## Pd₃As₂Se₄ [C2/c, No. 15], temperature: 600, bands: hse06, carriers: electrons, doping: 19
strained cells' stresses (r2SCAN+rVV10) results
longitudinal modulus used as AMSET input: 90 GPa

## GaCsP₂ [P2₁/c, No. 14]
strained cells' stresses (r2SCAN) results
longitudinal modulus used as AMSET input: 56 GPa